First-principles data

| Crystal | Space group | Theory | Result |
|---|---|---|---|
| tetragonal Br1 La3 O4 | #123 | DFT-r2SCAN | mean atomic volume 20.1 A^3/atom |
| tetragonal vanadium boride (V₃B₄) | #115 | DFT-r2SCAN | magnetization M 0.00 μB/atom |